Simulation summary

compound & system & method & remark & log10 of the equilibrium fractional coverage of the molecular (non-dissociated) precursor state at 250 °C, ignoring its reactions \\
\hline
amorphous SiO2 with 4.1 OH per nm² & HfCl4 adsorbed on a full inhibitor layer of 1,2,4-triazole (bound by triazole + OH* → C2H2N3* + H2O; 3.4 per nm²), less one molecule per cell,, 1.45 nm² cell, gas at 10 Pa & transition-state theory on HSE06-D3(BJ)//r2SCAN+rVV10 & not checked against measurements; one patch of a glass that a learned potential made; the slab has a lower form; with estimated vibrations & 0.0 \\